[ωB97X-D3(BJ)] gaseous CrCp(CO)(NO), name: carbonyl(cyclopentadienyl)(nitrosyl)chromium: Hirshfeld spin population on the carbonyl ligand = 0.15, Hirshfeld spin population on the nitrosyl ligand = -1.03
[ωB97X-D3(BJ)] gaseous MnCp(CO)(CNMe), name: carbonyl(cyclopentadienyl)(methyl isocyanide)manganese (remark: a ground state's spin is unsure): Hirshfeld spin population on the carbonyl ligand = -0.05, Hirshfeld spin population on the methyl isocyanide ligand = 0.07